Calculated properties

## KO3Os [R-3, no. 148]
DFT-r2SCAN results
energy of formation: -1.4 eV/atom

## Mn3O10S2 [P-1, no. 2]
DFT-r2SCAN results
energy of formation: -1.7 eV/atom

## Ag2FeIO6 [R-3, no. 148]
r2SCAN+rVV10 results
energy of formation: -0.6 eV/atom

## CrNaS2 [P63mc, no. 186]
DFT-PBE results
energy of formation: -1.0 eV/atom

## LuO6TaTi [P21, no. 4]
DFT-PBE results
energy of formation: -3.1 eV/atom

## AuI7Rb2 [I4/mmm, no. 139]
r2SCAN+rVV10 results
energy of formation: -0.7 eV/atom

## Eu2CuZnSn2 [P3m1]
DFT-r2SCAN results
energy of formation: -0.6 eV/atom

## AsLa2Sb3Y3 [P63/mcm, no. 193]
DFT-r2SCAN results
energy of formation: -1.3 eV/atom

## tetragonal MoO2
DFT-r2SCAN results
energy of formation: -2.0 eV/atom
observed: formation enthalpy -130 kcal/mol (tetragonal, TiO2 type, 298 K)

## FeIr4Mn [P4mm, no. 99]
DFT-r2SCAN results
energy of formation: -0.2 eV/atom

## HNbO4V [Cc, no. 9]
r2SCAN+rVV10 results
energy of formation: -2.4 eV/atom

## KMoO6W [F-43m, no. 216]
DFT-PBE results
energy of formation: -2.1 eV/atom

## Tl2SnAs2S6 [P-3]
r2SCAN+rVV10 results
energy of formation: -0.4 eV/atom

## LiYSe2 [P63mc]
r2SCAN+rVV10 results
energy of formation: -1.9 eV/atom

## LaBr2Cl [P21/m]
r2SCAN+rVV10 results
energy of formation: -2.5 eV/atom

## Cl8FeOs [C2/c, no. 15]
r2SCAN+U+rVV10 results
energy of formation: -0.8 eV/atom

## C4SiTi2W3 [P-6m2, no. 187]
DFT-PBE results
energy of formation: -0.4 eV/atom

## CsNaZnCl4 [I-4]
r2SCANh results
energy of formation: -1.9 eV/atom

## double perovskite Ba2NbO6Y
DFT-HSE06 results
energy of formation: -3.2 eV/atom

## B4ReTc [Pmmn, no. 59]
DFT-r2SCAN results
energy of formation: -0.5 eV/atom

## BHf3In [Pm-3m, no. 221]
DFT-PBE results
energy of formation: -0.4 eV/atom

## F3HSi [Pnma, no. 62]
r2SCAN+D4 results
energy of formation: -2.5 eV/atom

## F4Ga2O10S3 [Cm, no. 8]
r2SCAN+rVV10 results
energy of formation: -1.8 eV/atom

## normal spinel Mg2O4Ti [Fd-3m, no. 227]
PBE0 results
energy of formation: -3.0 eV/atom
observed: formation enthalpy -2164 kJ/mol (298 K)

## IrZr [Pnma, no. 62]
DFT-PBE results
energy of formation: -0.9 eV/atom

## B3CrFe [Cmcm, no. 63]
DFT-r2SCAN results
energy of formation: -0.3 eV/atom

## LaScSe3 [Pnma, no. 62]
r2SCAN+rVV10 results
energy of formation: -2.2 eV/atom

## CaCl4Cr [P-1, no. 2]
r2SCAN+rVV10 results
energy of formation: -2.1 eV/atom

## AuF4Li [P21/c, no. 14]
DFT-r2SCAN results
energy of formation: -1.9 eV/atom

## B19′ PdTi
DFT-PBEsol results
energy of formation: -0.6 eV/atom

## Ag7Cr2F9 [P-3, no. 147]
DFT-r2SCAN results
energy of formation: -1.7 eV/atom

## Na2Fe(O2)(PO4) [P21/m]
r2SCAN+U results
energy of formation: -2.0 eV/atom